{"compound": "RbAgI2", "space_group": "P-3m1", "system": "at 3 GPa", "method": "HSE", "calculated VBM–CBM gap [eV]": 3.56}
{"compound": "Cr2IBr5", "system": "nanosheet, both in-plane lattice constants changed by +1%", "method": "GGA-PBEsol", "remark": "doubtful", "IP [eV]": 6.08}